Simulation summary

With r2SCAN, we obtain for a CuIrF₆(111) slab (No. 2) (top layer a half layer of F, then 2 F and CuIr, from the bulk band edges) an electron affinity of 7.13 eV.
With r2SCAN+rVV10, we obtain for a C₁₆H₁₄CaN₂O₄(11-1) slab (No. 15) (top layer O (out of COH₂), then H, a half layer of H, CH₂ (out of COH₂) and C₃OH, from the bulk band edges) an electron affinity of 2.97 eV.
Calculations on the (001) surface of Ba2Ag2CoO2Se2 (I4/mmm) (ending in half a plane of Se over Ba, from the bulk band edges) with HSE06 yield an electron affinity of 3.31 eV.
Calculations on a rubidium hexafluorozirconate(01-11) slab (No. 164) (top layer 2 F, then F, from the bulk band edges) with r2SCAN yield an electron affinity of 1.71 eV.
Calculations on the (01-11) surface of BaCoO2 (P3121) (ending in half a plane of Co over O, from the bulk band edges) with r2SCAN+U yield an electron affinity of 1.93 eV.
Calculations on a BeCdSn₂As₄(001) slab (No. 121) (top layer a half layer of BeCd, then 2 As, from the bulk band edges) with HSE06 yield an electron affinity of 4.78 eV.
With HSE06, we obtain for a lanthanum disilicate(110) slab (No. 12) (top layer 2 O, then La, from the bulk band edges) an electron affinity of 0.54 eV.
Calculations on the (10-11) surface of Ba2H3I (P-3m1) (ending in half a plane of H over H and Ba2I, from the bulk band edges) with r2SCAN yield an electron affinity of 1.51 eV.
Calculations on a BaZrSiO₅(100) slab (No. 15) (top layer O, then O and BaZrSiO, from the bulk band edges) with HSE06 yield an electron affinity of 1.28 eV.
With r2SCAN, we obtain for a cuprous oxide(111) slab (No. 224) (top layer O, then 4 Cu, from the bulk band edges) an electron affinity of 4.08 eV. Experimentally, Cu2O (cuprite, Pn-3m) has an electron affinity of 3.1 eV (300 K, approximate).
With HSE06, we obtain for an ordered CuAlTe₁.₅S₀.₅(110) slab (No. 5) (top layer Te, then Al, from the bulk band edges) an electron affinity of 3.71 eV.
Calculations on the (110) surface of Ag3PdF7 (Cm) (ending in Ag over F, from the bulk band edges) with HSE06 yield an electron affinity of 6.33 eV.
Calculations on a cesium dinitramide(010) slab (No. 29) (top layer O, then O and O, from the bulk band edges) with r2SCAN yield an electron affinity of 3.71 eV.
With r2SCAN+U, we obtain for the (110) surface of Ge2MoO6 (C2/c) (ending in Ge over 3 O, from the bulk band edges) an electron affinity of 5.21 eV.
With HSE06, we obtain for a NaNbN₂(10-17) slab (No. 166) (top layer a half layer of Na, then N, from the bulk band edges) an electron affinity of 1.73 eV.
With r2SCAN+U, we obtain for a monazite-type cerium phosphate(001) slab (top layer O, then 2 O, from the bulk band edges) an electron affinity of 3.50 eV.
Calculations on the (001) surface of CuZn(OH)3Cl (P21/m) (ending in Cl over 3 H, from the bulk band edges) with r2SCAN+rVV10 yield an electron affinity of 3.94 eV.
With HSE06, we obtain for a titanyl sulfate(001) slab (No. 62) (top layer O, then Ti, from the bulk band edges) an electron affinity of 4.05 eV.
Calculations on an Ag₂Cu(NO₃)₄(001) slab (No. 2) (top layer O (out of NO), then O (out of NO), a half layer of O, N (out of NO), N, 2 O, Ag, Cu, Ag, 2 O, N, NO, 4 O, NO, O, NO and O, from the bulk band edges) with r2SCAN yield an electron affinity of 6.21 eV.
Calculations on a titanium triselenide(10-1) slab (No. 11) (top layer Se, then 2 Se, from the bulk band edges) with HSE06 yield an electron affinity of 4.48 eV.
With HSE06, we obtain for a double perovskite Sr₂ZnMoO₆(112) slab (No. 87) (top layer 2 O, then O, from the bulk band edges) an electron affinity of 3.66 eV.
With HSE06, we obtain for a Na₂H₄Te₂O₇(001) slab (No. 2) (top layer NaO, then O, from the bulk band edges) an electron affinity of 1.48 eV.
Calculations on a Sr₃AlO₄F(112) slab (No. 140) (top layer a half layer of Sr₄O₂, then 2 O, from the bulk band edges) with HSE06 yield an electron affinity of -2.29 eV.
With HSE06, we obtain for an ordered Hf₀.₅Ti₀.₅O₂(101) slab (No. 88) (top layer O, then Hf, from the bulk band edges) an electron affinity of 2.06 eV.
Calculations on a rock-salt lead telluride(111) slab (top layer a half layer of Pb, then Te, from the bulk band edges) with HSE06 yield an electron affinity of 3.16 eV. As measured, PbTe (Fm-3m) has an electron affinity of 4.7 eV.
With HSE06, we obtain for a Ba₂Cu₃VS₆(001) slab (No. 15) (top layer Cu, then S, from the bulk band edges) an electron affinity of 3.38 eV.
Calculations on a Bi₂AsS₂(20-3) slab (No. 12) (top layer S, then S and As, from the bulk band edges) with r2SCAN+rVV10 yield an electron affinity of 4.77 eV.
Calculations on an ordered AgIn₀.₅Ga₀.₅Se₂(101) slab (No. 82) (top layer Se, then In, from the bulk band edges) with r2SCAN+rVV10 yield an electron affinity of 5.08 eV.
Calculations on an ordered Mg₀.₂Cd₀.₈Te(01-120) slab (No. 160) (top layer MgCd₄Te₅, then MgCd₄Te₅, from the bulk band edges) with r2SCAN+rVV10 yield an electron affinity of 4.20 eV.
With r2SCAN, we obtain for a hexagonal lanthanum oxide(10-10) slab (No. 164) (top layer a half layer of O, then LaO, from the bulk band edges) an electron affinity of 0.70 eV. As measured, La2O3 (P-3m1) has an electron affinity of 1.9 eV.
Calculations on the (100) surface of La5CuTi2O7S5 (Pnma) (ending in S over O, from the bulk band edges) with r2SCAN yield an electron affinity of 3.26 eV.
With r2SCAN, we obtain for a SrCuSbOSe₂(10-1) slab (No. 11) (top layer Cu, then Se, from the bulk band edges) an electron affinity of 3.33 eV.